Calculated properties

Compound & System & Theory & Remark & log10 of the forward rate constant from the adsorbed state (s⁻¹) at 250 °C \\
\hline
α-cristobalite SiO2(101) with 4.9 Cl per nm² & reaction aniline → NHPh* + H* (by N-H scission, opening one of the surface's Si-O bonds), 1.63 nm² cell, gas at 10 Pa & transition-state theory on HSE06-D3(BJ)//r2SCAN+rVV10 & r2SCAN+rVV10 missed its lab check on sticking probabilities; with estimated vibrations & -6.1 \\
amorphous Si$_{3}$N$_{4}$ film surface with NH$_{2}$ and NH site densities of 4.3 and 4.3 nm⁻², respectively & reaction RuO4 → RuO4* (in which the surface's Si-N bond parts) at a full inhibitor layer of 1,2,4-triazole (bound by triazole + NH2* → C2H2N3* + NH3; 3.4 per nm²), less one molecule per cell,, 10 Pa gas pressure, 1.16 nm² cell & transition-state theory on optB88-vdW//r2SCAN+rVV10 & not checked against measurements; from a constrained structure, not a true saddle; its edge-sharing tetrahedra may be unusually reactive; one patch of a glass that a learned potential made; the slab has a lower form; with estimated vibrations & -21.7 \\